Simulation summary

According to r²SCAN with HSE06 band edges, the HfO2–CuTi interface (remark: a learned potential made the glass; doubtful) has an EF − Ev at the interface of 4.174 eV.
According to r²SCAN with HSE06 band edges, crystalline Ti3W on amorphous Al2O3 with 4.5 O/nm² between them (remark: a learned potential made the glass; doubtful) has an EF − Ev at the interface of 4.463 eV.
At the r²SCAN with HSE06 band edges level, the HfO2–crystalline V3ZrN4 interface, interfacial oxygen 7 nm⁻² (remark: a learned potential made the glass; doubtful) shows an EF − Ev at the interface of 2.876 eV.
According to r²SCAN with HSE06 band edges, the HfO2–crystalline Pt3Nb interface, interfacial oxygen 7 nm⁻² (remark: a learned potential made the glass; doubtful) has an EF − Ev at the interface of 2.375 eV.